Calculated properties

- fluorinated wurtzite ZnO(0001), with 5.6 bridging F per nm², surface Zn atom (bonded to 3 O, and to O of the adsorbate; 1.2 Å below the adsorbate-free surface's top heavy atom; one of 2 alike) beside reacted acetic acid (split into C2H3O2 (on Zn) and H (on F)), 0.92 nm⁻² coverage: r2SCAN+rVV10 (remark: the slab has an unscreened polarization field; other products may be lower) min. Zn-O bond distance 1.98 angstrom, maximum Zn–O bond length 1.99 angstrom, zinc–oxygen bond distance to the adsorbate 2.11 angstrom